Computed values

According to r2SCAN meta-GGA, LaYNiRh (Amm2) has a color coordinate L* of 80, a CIELAB red-green coordinate a* of -1, a yellowness (b*) of 2 and a colour coordinate C* (CIELAB) of 2.
At the r2SCAN meta-GGA level, YIrIn<sub>4</sub> (Pmma, orthorhombic) shows a color coordinate L* of 83, a CIELAB red-green coordinate a* of -2, a yellowness (b*) of 4 and a colour coordinate C* (CIELAB) of 4.
At the r2SCAN meta-GGA level, Er<sub>2</sub>ReC<sub>2</sub> (Pnma, orthorhombic) shows a color coordinate L* of 71, a CIELAB red-green coordinate a* of 2, a yellowness (b*) of -1 and a colour coordinate C* (CIELAB) of 2.
At the r2SCAN meta-GGA level, ordered LaMg<sub>0.5</sub>Zn<sub>1.5</sub>Pt (Cm, monoclinic) shows a color coordinate L* of 79, a CIELAB red-green coordinate a* of 0.00, a yellowness (b*) of 0.00 and a colour coordinate C* (CIELAB) of 1.
According to r2SCAN meta-GGA, CoAl<sub>6</sub> (Cmcm, orthorhombic) has a color coordinate L* of 86, a CIELAB red-green coordinate a* of 0.00, a yellowness (b*) of 4 and a colour coordinate C* (CIELAB) of 4.
According to r2SCAN meta-GGA, CaMgGa4 (Immm) has a color coordinate L* of 85, a CIELAB red-green coordinate a* of -1, a yellowness (b*) of -2 and a colour coordinate C* (CIELAB) of 3.
According to r2SCAN meta-GGA, Nb<sub>2</sub>VMo<sub>2</sub> (R-3m, rhombohedral) has a color coordinate L* of 83, a CIELAB red-green coordinate a* of 0.00, a yellowness (b*) of 1 and a colour coordinate C* (CIELAB) of 1.
According to r2SCAN meta-GGA, YSc<sub>2</sub>N (R-3m, rhombohedral) has a color coordinate L* of 70, a CIELAB red-green coordinate a* of 7, a yellowness (b*) of 7 and a colour coordinate C* (CIELAB) of 10.